First-principles data

MnSi2 (I4/mcm) by RPA@PBEsol (remark: doubtful: it includes the strain energy of another functional's geometry) → formation energy -0.2 eV per atom
AgAu3TeSe (Cm) by rVV10 → formation energy 0.0 eV per atom
Ta2GeC (P6_3/mmc) by MACE-MPA-0 (machine-learned potential) → formation energy -0.5 eV per atom
CsRbLi4F6 (Cmmm) by PBEsol+D3(BJ) → formation energy -3.0 eV per atom